First-principles data

Crystal  Space group  Theory  Surface energy [J/m2]
(100)-oriented Sn2B2O7 surface  C2/m  r2SCAN  0.9